DFT results

1. amorphous phase of In-Ga-Zn-O with 3:1:1 cation stoichiometry, In atom (bonded to 6 O; 3.17 Å from the defect) at interstitial H (charge -1; as H on metal; nearest metals Ga at 1.6 Å, Ga at 2.1 Å, Ga at 3.1 Å, In at 3.2 Å and In at 3.2 Å): DFT-r2SCAN (remark: such values missed their lab check, which had only other elements; a learned potential made the glass; usually not the lowest form at this charge; the sign means little, as η is near 1) quadrupole coupling C_Q of ¹¹⁵In -188 MHz, field-gradient asymmetry η 0.90
2. oxygen vacancy in amorphous indium–gallium–zinc oxide (In:Ga:Zn atomic ratio 1:1:4), per-site values, averaged: HISS (remark: a learned potential made the glass; not checked against measurements) lowest single-hop barrier (charge +2, the vacancy moves) 0.71 eV
3. P-3m1 Pt2Al3(01-12) with one adsorbed F atom per cell, 151 Å² surface cell: PBEsol+SOC + Boltzmann transport (remark: the same calculation in r2SCAN missed its lab check on pure metals) diffuseness 1 - p of electron scattering (share of drift momentum lost, 0 if specular) 0.574, added resistivity times thickness per surface of a thick film (averaged over current directions) 17.12 μΩ cm nm, added resistivity times thickness per surface of a thick film (current along [2-1-10]) 4.35 μΩ cm nm, added resistivity times thickness per surface of a thick film (current along [01-1-1]) 30.20 μΩ cm nm, diffuse-scattering cross-section per defect 4.5 Å², rise in resistivity times thickness over the clean surface's, scaled to one defect per nm² 1.35 μΩ cm nm
4. fourth transition state in the aqueous cleavage of the Si-O bond of Si(OSiH3)2(OCH3)-OSiH3 (a cluster model of SiO2) by water, 3 further explicit waters, in pure water, associative path; at this point: Si-O breaks: B3LYP-D4/C-PCM Si-O distance (bond to the leaving group) 2.231 Å, magnitude of the imaginary frequency 99 cm-1
5. initially bare monoclinic HfO2(-111), then modified (O replaced by 2 Cl: 0.8 per nm²), recoil ejection of Cl from the surface, 1.31 nm² slab at 0 K, Cl launched along the outward normal from 0.20 Å below the top atom, 2 bonds to substrate Hf: r²SCAN molecular dynamics (remark: not checked against measurements; the fragment may still share charge with the slab where its flight was stopped) outward kinetic energy left to the Cl once it has escaped (estimated after a recoil of 6.731 eV) 0.35 eV
6. interstitial Li in amorphous Ti37Al27C36, initially placed in the largest voids and relaxed, averaged over sites: DFT-r2SCAN (remark: this method missed its lab check; a learned potential made the glass; single hops understate the barrier to diffusion) barrier of the easiest single hop 0.95 eV, solution energy at the easiest hop's saddle (against bulk Li) 1.12 eV
7. loss of one Br atom from adsorbed SiBr2 to the surface, forming SiBr* and Br*, on Si-terminated NbSi2(10-12): harmonic transition-state theory on RPBE//rev-vdW-DF2 log10 of the forward rate constant in s⁻¹ (200 °C) 11.1, log10 of the forward rate constant in s⁻¹ (300 °C) 11.3, log10 of the forward rate constant in s⁻¹ (400 °C) 11.5, log10 of the backward rate constant in s⁻¹ (300 °C, per site at unit coverages) 3.4, log10 of the reaction probability per collision from the gas (300 °C) 0.0
8. InGaZnO4 in P2/m, vanadium (V, which isn't a vacancy) on Ga's site, with its cations ordered, net spin 1 μB at charge +1 and 2 μB at charge 0: DFT-r2SCAN (remark: one charge would lose its carrier to a band; from an extrapolated curve; such values missed their lab check) relaxation energy (charge 0, from the geometry of charge +1) 0.86 eV, Huang Rhys factor (charge 0, from the geometry of charge +1) 25
9. cubic La3Al in Pm-3m, No. 221, relaxed using the r2SCAN functional: DFT-PBEsol (remark: the lattice has imaginary phonons at 295 K in one or more functionals) product ρλ of resistivity and mean free path (constant mean free path) 11.7 ×10⁻¹⁶ Ω m²
10. oxidation of the Si-Si linkage in SiH2(OH)-Si(SiH3)3 (a molecular model of silicon) in aqueous media with H2O2 as the oxidant, 3 additional explicit water molecules, 1 M etchant, stepwise oxidation: r²SCAN-D4/SMD//B3LYP-D4 (remark: this method missed its lab check; the change with temperature is unreliable) log10 of the Eyring rate per bond in s⁻¹ (80 °C, 1 mol/L of etchant) 2.8
11. SiO2 (amorphous, dried, strained and exposed Si, free OH: 1.4/nm²), Cl atom (in Cl5Ta; bonded to Ta, and to Si of the surface) of reacted TaCl5 (inserted into a surface Si-O bond), 0.69 nm⁻² coverage: PBEsol ΔSCF on r²SCAN+rVV10 geometries (remark: not checked against measurements; one small patch, and a learned potential made the glass; the surface is metastable, as it has a lower form; other products may be lower) core-level Cl 2p3/2 binding-energy shift (relative to Cl bonded to Ta in gaseous TaCl5, the mean over its unlike such atoms) 0.11 eV
12. hexagonal Ti in P63/mmc, No. 194, diffusion of interstitial Si: PBEsol on r²SCAN geometries (remark: the same calculation in r2SCAN missed its lab check) energy of the highest saddle above the substitutional guest 2.56 eV
13. Mn solute at the Σ5(310)[001] STGB in fcc Rh, one segregated atom for every 0.91 nm² of boundary: DFT-r2SCAN (remark: this method missed its lab check) segregation energy from a substitutional site in bulk Rh (negative if bound) (most stable site) -0.15 eV
14. W(110) (clean surface), reaction MoO2Cl2 → MoO2Cl* + Cl* at a full inhibitor layer of butanethiol (bound by BuSH → C4H9* + S* + ½ H2; 2.7 per nm²), less one molecule per cell,, supercell area of 1.48 nm²: r²SCAN+rVV10 (remark: not checked against measurements) reaction energy (from the separated reactants to the adsorbed products) -4.67 eV
15. H-covered Si(001)-2×1, reaction Ge2H6(g) + H* → GeH3* + GeH4(g) (exchange with a surface group; the molecule's Ge atom gives one of its own H atoms to the leaving group, and takes the surface's) at a surface Ge atom next to Si, 2.36 nm² cell: ωB97M-V//r²SCAN+rVV10 (remark: not checked against measurements) adsorption energy before reaction (negative if bound) -0.49 eV, reaction energy (from the separated reactants to the separated products) -0.30 eV, reaction energy (from the separated reactants to the adsorbed products, before desorption) -0.58 eV, desorption energy of the gaseous product 0.28 eV
16. the gas-phase dissociation In(iPr)3⁻ → In(iPr)2⁻ + iPr: ωB97M-V//ωB97X-D3(BJ) (remark: not checked against measurements) dissociation energy at 0 K 1.38 eV
17. amorphous In2O3, In atom (neighbours O at 2.06, 2.13, 2.13, 2.23 and 2.51 Å; H at 1.79 Å; nearest metal In at 3.16 Å; 1.79 Å from the defect) at interstitial H (charge -1; as H on metal; nearest metals In at 1.8 Å, In at 1.9 Å, In at 2.8 Å, In at 2.9 Å and In at 3.5 Å): DFT-r2SCAN (remark: not checked against measurements; a learned potential made the glass; usually not the lowest form at this charge; without the cell's charged background, about 0.2 eV higher per unit of positive charge; with the core hole its sign may differ) initial-state In 1s binding-energy shift (relative to its element's mean in the defect-free film) -0.10 eV, initial-state In 1s binding-energy shift (relative to the same atom without the defect) -0.16 eV
18. gas-phase reaction Zn(NiPr2)2 → Zn(NiPr2) + NiPr2: a collision-limit estimate on PBE0-D3(BJ) (remark: not checked against measurements) log10 of an upper bound on the high-pressure rate constant in s⁻¹ (200 °C) -11.5, log10 of an upper bound on the high-pressure rate constant in s⁻¹ (300 °C) -5.8, log10 of an upper bound on the high-pressure rate constant in s⁻¹ (400 °C) -1.8
19. amorphous In-Ga oxide (In:Ga = 3:1), hydroxyl's H at interstitial H (charge +1): HSE06 on r²SCAN geometries (remark: such values missed their lab check, which had only other elements; a learned potential made the glass; some sites aren't minima in HSE06; some sites include a lasting rearrangement of the glass) size of the quadrupole coupling C_Q of ²H (mean over 16 sites) 0.233 MHz, size of the quadrupole coupling C_Q of ²H (lowest of 16 sites) 0.141 MHz, size of the quadrupole coupling C_Q of ²H (highest of 16 sites) 0.289 MHz, scatter (1σ) of the size of the quadrupole coupling C_Q of ²H (over 16 sites) 0.041 MHz, size of the quadrupole coupling C_Q of ²H (mean over the 4 sites where its O is bonded to 2 In and 1 Ga) 0.216 MHz, size of the quadrupole coupling C_Q of ²H (mean over the 9 sites where its O is bonded to 3 In) 0.231 MHz
20. amorphous phase of In-Ga-Zn-O with 2:1:1 cation stoichiometry, O atom (bonded to 2 In and 2 Zn; 3.48 Å from the defect) at interstitial H (charge -1; as H on metal; nearest metals Zn at 1.7 Å, In at 1.9 Å, In at 2.6 Å, Zn at 2.7 Å and In at 3.0 Å): LAK on r²SCAN geometries (remark: such values missed their lab check; a learned potential made the glass; usually not the lowest form at this charge) quadrupole coupling C_Q of ¹⁷O -1.84 MHz
21. c-Si, Re_Si center, charge 0, spin 1/2, about D2d symmetry, nucleus: Si with 4 Si at 2.35 to 2.36 Å, 4.52 Å from the atom with the most spin, mean of 4 alike: DFT-HSE06 (remark: a mean over unlike nuclei or directions; the isotropic part lacks core polarization) isotropic ²⁹Si hyperfine coupling a 1.02 MHz, axial ²⁹Si hyperfine coupling b (A∥ = a + 2b) -0.15 MHz
22. Nb_6 cluster supported on a WSe2 monolayer, unreacted on the surface: DFT-PBEsol (remark: the same calculation in r2SCAN+rVV10 missed its lab check) energy of the heaped or upright form less the flat-lying form -2.40 eV
23. amorphous SiOCN with 11 at.% H (Si40O40N18C10H14 model), reaction Si-N + HF → Si-F + H-N of one molecule with one Si-N bond, attack on Si with 2 O, 1 N and 1 C ligands, at one bond of length 1.73 Å selected for a low TS, leaving N bridging 3 Si at 107° and 135° relative to the bond: r²SCAN+rVV10 (remark: the glass is a bond-switching model) zero-point correction to the energy of the molecule beside the bond before it reacts (relative to the free gas and the empty glass) 0.07 eV
24. Cu(111) (clean surface), reaction Ta(NMe2)5 → C10H29N5Ta* + H* (by C-H scission; Ta(NMe2)5 = pentakis(dimethylamido)tantalum) at a full inhibitor layer of acetylacetone (enol) (bound by Hacac → C5H7O2* + ½ H2; 2.7 per nm²), less one molecule per cell,, in-plane cell area 1.48 nm², pressure of the gas 10 Pa: transition-state theory on r²SCAN+rVV10 (remark: not checked against measurements; a product has no bond to the surface, and might desorb; an unconfirmed saddle; the inhibitors move aside, over an unknown barrier; with estimated vibrations) log10 of the reverse rate constant in s⁻¹ (250 °C) 11.5
25. non-crystalline In-Zn oxide of metal composition In:Zn = 1:1, O atom (neighbours Zn at 2.04 Å (which has 4 O), In at 2.15 Å (6 O), In at 2.18 Å (6 O), In at 2.41 Å (6 O)), pristine structure from quench run 4: HSE06 ΔSCF on r²SCAN geometries (remark: not checked against measurements; a learned potential made the glass) core-level O 1s binding-energy shift (relative to its element's mean in the defect-free film) -0.35 eV
26. gaseous CrO2HEt, name: ethylhydridodioxochromium: B2GP-PLYP-D3(BJ)//ωB97X-D3(BJ) (remark: not checked against measurements; the double hybrid and the other functionals disagree; spin-contaminated) vertical ionization energy 13.10 eV, adiabatic ionization energy (the cation is rearranged) 8.60 eV, adiabatic electron affinity (the anion is rearranged) 1.53 eV, anion vertical detachment energy (the anion is rearranged) 2.22 eV
27. a-Si3N4 slab terminated by NH2 (4.3 nm⁻²) and NH (4.3 nm⁻²), RuO4 adsorbed on a full inhibitor layer of 2,2,6,6-tetramethyl-3,5-heptanedione (enol) (bound by Hthd + NH2* → C11H19O2* + NH3; 1.7 per nm²), less one molecule per cell,, supercell area of 1.16 nm²: transition-state theory on r²SCAN+rVV10 (remark: not checked against measurements; one patch of a glass that a learned potential made; the reference layer relaxed to a lower form; the slab has a lower form; with estimated vibrations) Arrhenius activation energy of molecular desorption (250 °C) 0.67 eV, log10 of the prefactor of molecular desorption in s⁻¹ (250 °C) 15.4, log10 of the rate constant of molecular desorption in s⁻¹ (150 °C) 7.4, log10 of the rate constant of molecular desorption in s⁻¹ (250 °C) 8.9, log10 of the rate constant of molecular desorption in s⁻¹ (350 °C) 10.0
28. reaction of the HF2⁻ anion with Ge(GeH3)(SiH3)(OH)–SiH3 (model compound for SiGe) that cleaves the Ge–Si linkage in water, 3 additional explicit water molecules, 1 M etchant, direct pathway without adduct formation: PBE0-D3(BJ)/SMD//B3LYP-D4 (remark: this method missed its lab check; the change with temperature is unreliable; rough, as its top isn't a saddle; ωB97M-V's barriers for Ge and SiGe are far above those from measured etch rates) log10 of the Eyring rate per bond in s⁻¹ (80 °C, 1 mol/L of etchant) -10.8
29. gas-phase dissociation LaMeCl2 → LaMeCl + Cl: ωB97M-V//ωB97X-D3(BJ) (remark: not checked against measurements) bond dissociation energy at 0 K 5.39 eV
30. orthorhombic Ta3Br7 in Cmce, No. 64: optB88-vdW//rev-vdW-DF2 (remark: not checked against measurements) harmonic enthalpy of formation at 298 K (from solid Ta and Br2 gas at 1 bar) -1.156 eV/atom
31. bare Ru(0001) vs. a-SiO2 (4.1 OH/nm²), initial uptake of RuO4 after the inhibitor N,N-dimethylaniline (100 Pa; a full layer wherever it stays), at 10 Pa precursor: transition-state theory on r²SCAN+rVV10 (no better than guessing on published processes) (remark: this method missed its lab check on sticking probabilities; first steps on ideal surfaces, not a film's selectivity; one patch of a glass that a learned potential made; the limits are for a further step that takes 1 s or no time; the slab has a lower form; this approach missed its lab check on selectivity; uptake on Ru(0001) may be too high) lower limit of log10 of the uptake rate on Ru(0001) over that on SiO2 (150 °C) 11.3, lower limit of log10 of the uptake rate on Ru(0001) over that on SiO2 (250 °C) 10.0, lower limit of log10 of the uptake rate on Ru(0001) over that on SiO2 (350 °C) 9.1, upper limit of log10 of the uptake rate on Ru(0001) over that on SiO2 (150 °C) 23.4, upper limit of log10 of the uptake rate on Ru(0001) over that on SiO2 (250 °C) 22.0, upper limit of log10 of the uptake rate on Ru(0001) over that on SiO2 (350 °C) 21.1
32. two-atom system of uncharged H and P in free space, lowest potential curve found, separated-atom asymptote set to zero: scalar-relativistic r²SCAN (remark: not checked against measurements) interaction energy (0.6 Å apart) 34.91 eV, interaction energy (0.7 Å apart) 19.53 eV, interaction energy (0.8 Å apart) 10.03 eV, interaction energy (0.9 Å apart) 4.207 eV, interaction energy (1 Å apart) 0.691 eV, interaction energy (1.1 Å apart) -1.371 eV